Simulation summary

compound; space group; theory; electronic permittivity
BaY₂CuO₅; Pnma, orthorhombic; RPBE; 6.01